formula; space group; system; theory; remark; overall reaction energy per atom removed [eV]
LaCl3(10-10); -; reaction La* + 3 Cl* + H(Me2amd)(g) → La vacancy + LaCl2(Me2amd)(g) + HCl(g) (Me2amd = N,N'-dimethylacetamidinate) at a top La atom (originally bonded to 8 Cl), 1.96 nm² cell; rev-vdW-DF2//r2SCAN+rVV10; r2SCAN+rVV10 missed its lab check on which materials etch; 4.63
F-terminated m-HfO2(-111) (18.3 F nm⁻²); -; "reaction Hf* + 4 F* + 2 Hacac(g) → Hf vacancy + HfF2(acac)2(g) + 2 HF(g) at a top Hf atom (originally bonded to 6 F; already out on the surface, 6.3 Å from its lattice site), in a rebuilt form of the surface, 1.31 nm² cell"; r2SCAN+rVV10; "this method missed its lab check on which materials etch; the surface has many rebuilt forms, and lower ones may exist; the surface is metastable, as it has a lower form"; 2.02
bulk SrF2; Fm-3m; etch reaction SrF2(s) + 2 NH3(g) → Sr(NH2)2(g) + 2 HF(g); RPBE//r2SCAN+rVV10; only r2SCAN+rVV10 has a lab check's verdict; 6.61
HfF4(100) with one added HfF4 unit; -; reaction Hf* + 4 F* + 4 SiBr4(g) → HfBr4(g) + 4 SiFBr3(g) at the added Hf atom (originally bonded to 6 F), 1.52 nm² cell; rev-vdW-DF2//r2SCAN+rVV10; r2SCAN+rVV10 missed its lab check on which materials etch; 0.34